First-principles data

Mg3ZnHg2S4Se2 in P1 by GW (G0W0 from r²SCAN) -> calculated smallest direct gap 2.797 eV
CoAgSn2 in P-3m1, #164 by PET-OMat-S (machine-learned potential) (remark: without LO-TO splitting) -> top optical phonon 200 cm⁻¹
Sr8AuN4 in R-3m, +1.2% shear strain between [11-20] and [0001] by DFT-r2SCAN -> density of states within about 0.4 eV of the Fermi level 0.240 states/eV per atom, energy relative to the unstrained cell 0.148 meV/atom, shear stress 0.102 GPa
Ta3WAs4 in P-1, #2 by DFT-r2SCAN -> calculated band gap 0.00 eV
SnGeSi10 in P3m1, #156 by SevenNet-0 (machine-learned potential) -> lowest optical phonon at the zone centre (negative if imaginary) 47.04 cm⁻¹
Li2CdSn in F-43m, #216 by MS0 -> volume 18.7 Å³ per atom
MgPd6Ga in P4/mmm, #123 by vdW-DF2 -> volume 16.9 Å³ per atom
ordered Ta0.5Nb0.5W0.5Mo0.5 in F-43m, #216, uniaxial ε_[001] = +2.25%, ε_⊥ = 0 by DFT-HSE06 -> density of states within about 0.2 eV of the Fermi level 0.611 states/eV per atom, mean Fermi velocity 7.654 10⁵ m/s, energy relative to the unstrained cell 8.421 meV/atom, uniaxial stress, positive in tension 7.209 GPa
Mg2Sc2O5 in P6_3/mmc, #194 by HSE06+BSE -> binding energy of the lowest direct exciton 0.677 eV, refractive index at 589 nm with excitons 1.974
BeHg2Se2Te in P3m1, #156 by SCAN0 -> volume 26.2 Å³ per atom
HfPtSe2Te2 in C2/m, #12 by r²SCAN+rVV10 (remark: doubtful: it includes the strain energy of another functional's geometry) -> energy of formation -0.78 eV per atom
Ag3TlZrS4 in P-43m by DFT-PBEsol -> hole mass (harmonic mean over directions) 0.747 m_e
ZrNbO4 in R-3m, #166 by WC -> density of states within about 0.2 eV of the Fermi level 1.035 states/eV per atom
C11H17NO3 in P1 by HSE06+BSE -> binding energy of the lowest direct exciton 2.089 eV, energy of the lowest bright exciton 4.030 eV, refractive index at 589 nm with excitons 1.720
ordered In0.4Al0.6As0.2Sb0.8 in R3m, #160 by DFT (LDA) (remark: doubtful: it includes the strain energy of another functional's geometry) -> energy of formation -0.18 eV per atom
SnGeO2 in Pc by rev-vdW-DF2 -> volume 17.8 Å³ per atom